Computed values

HSE06 on r²SCAN geometries predicts that an O atom (bonded to 1 In and 2 Ga at 1.84 to 2.23 Å) in InGaZnO4 quenched into the amorphous state at 270 K ps⁻¹ (pristine, quenched model 1) (remark: such values missed their lab check; a learned potential made the glass) has a C_Q(¹⁷O) of 5.02 MHz.